Formula, Space group, System, Method, Total spin-up minus spin-down population of the B atoms [electrons], Total spin-up minus spin-down population of the C atoms [electrons], Total spin-up minus spin-down population of the N atoms [electrons]
h-BN, No. 194, "nitrogen antisite on the boron site complexed with a carbon-for-boron substitution, q = 0, S = 1/2, approximately C1 symmetry, experimental lattice", HSE, 0.13, 0.03, 0.83